Calculations on Mg$_3$Ni$_2$Al (space group Fd$\bar{3}$m) with DFT (r2SCAN) yield an atomic volume of 15.6 Å³ per atom.
With DFT (r2SCAN), we obtain for Y$_2$MgSi$_2$ (space group P4/mbm) an atomic volume of 21.8 Å³ per atom.
Calculations on Cu$_5$Cr$_2$O$_2$(PO$_4$)$_4$ (space group C2) with r2SCAN+U yield an atomic volume of 11.0 Å³ per atom.
With DFT (r2SCAN), we obtain for YMg2Pd4Al (space group R-3m) an atomic volume of 16.9 Å³ per atom.
With DFT (r2SCAN), we obtain for V6SnGe (space group Pm-3) an atomic volume of 14.2 Å³ per atom.
Calculations on LiBeInBr$_4$ (space group P2$_1$/m) with r2SCAN+rVV10 yield an atomic volume of 26.6 Å³ per atom.
Calculations on NbIrAuZn (space group P4mm) with DFT (r2SCAN) yield an atomic volume of 15.6 Å³ per atom.
With DFT (r2SCAN), we obtain for MgIrPtB (space group Amm2) an atomic volume of 13.2 Å³ per atom.
With DFT (r2SCAN), we obtain for Ca$_{10}$Al$_3$Ti$_4$Ta$_3$Si$_{10}$O$_{50}$ (space group P$\bar{1}$) an atomic volume of 11.5 Å³ per atom.
Calculations on Hf2TaAl (space group P4/mmm) with DFT (r2SCAN) yield an atomic volume of 19.3 Å³ per atom.
With DFT (r2SCAN), we obtain for GaSnO(BO$_3$) (space group Pnma) an atomic volume of 12.1 Å³ per atom.
With DFT (r2SCAN), we obtain for BaSr$_4$ (space group R$\bar{3}$m) an atomic volume of 59.1 Å³ per atom.
Calculations on Sr$_4$ScRh$_2$O$_9$ (space group P321) with DFT (r2SCAN) yield an atomic volume of 13.6 Å³ per atom.
With r2SCAN+U, we obtain for SrPu(PO4)2 (space group C2/m) an atomic volume of 14.2 Å³ per atom.
With DFT (r2SCAN), we obtain for Sc4HfZr3 (space group C2/m) an atomic volume of 23.7 Å³ per atom.
Calculations on Sc2Fe17C2 (space group C2/m) with DFT (r2SCAN) yield an atomic volume of 12.4 Å³ per atom.
With DFT (r2SCAN), we obtain for PbMo$_6$Se$_8$ (space group R$\bar{3}$) an atomic volume of 21.6 Å³ per atom.
Calculations on RbFe$_2$Br$_6$ (space group C2) with r2SCAN+U+rVV10 yield an atomic volume of 36.0 Å³ per atom.
Calculations on Pt$_7$AlSn$_2$ (space group I4/mmm) with DFT (r2SCAN) yield an atomic volume of 17.5 Å³ per atom.
Calculations on PrPtAl (space group Pnma) with DFT (r2SCAN) yield an atomic volume of 21.3 Å³ per atom.
Calculations on CsRbPaBr$_6$ (space group P$\bar{3}$1c) with r2SCAN+rVV10 yield an atomic volume of 42.1 Å³ per atom.
With r2SCAN+U+rVV10, we obtain for CuCr(NH3)4O4 (space group C2/c) an atomic volume of 8.2 Å³ per atom.
With DFT (r2SCAN), we obtain for Mg$_2$Rh$_5$GaSi$_2$ (space group P4/mbm) an atomic volume of 14.5 Å³ per atom.
With DFT (r2SCAN), we obtain for Y$_6$Pd$_{16}$Al$_7$ (space group Fm$\bar{3}$m) an atomic volume of 17.3 Å³ per atom.